r2SCAN meta-GGA predicts that an O atom (bonded to 4 In; 2.72 Å from the defect) at an O vacancy (charge +2; the missing O was bonded to 4 In; nearest metals In at 2.1 Å, In at 2.3 Å, In at 2.3 Å, In at 2.6 Å and Zn at 3.0 Å) in amorphous indium zinc oxide with an atomic In:Zn ratio of 1:1 (remark: not checked against measurements; a learned potential made the glass; without the cell's charged background, about 0.2 eV higher per unit of positive charge; with the core hole its sign may differ) has an initial-state oxygen 1s core-electron binding energy minus its mean value in the film without defects of 0.13 eV and a defect-induced initial-state shift in the O 1s binding energy of the same atom of -0.21 eV.